OsIrSe4 in P2/m by rVV10 -> Os-site bond length averaged over the 6 nearest neighbours 2.535 Å